Computed values

## SrW<sub>5</sub>Ge<sub>3</sub> (Pmma, no. 51)
r2SCAN meta-GGA results
formation energy per atom: -0.12 eV per atom

## Lu2RuB6 (Pbam)
r2SCAN meta-GGA results
formation energy per atom: -0.80 eV per atom

## Zn<sub>10</sub>W<sub>3</sub>O<sub>16</sub> (P3, no. 143), spin-restricted
r2SCAN meta-GGA results
formation energy per atom: -1.63 eV per atom

## Ni<sub>6</sub>MnFe<sub>2</sub>Si<sub>3</sub>O<sub>16</sub> (R3m, no. 160)
r2SCAN meta-GGA results
formation energy per atom: -1.90 eV per atom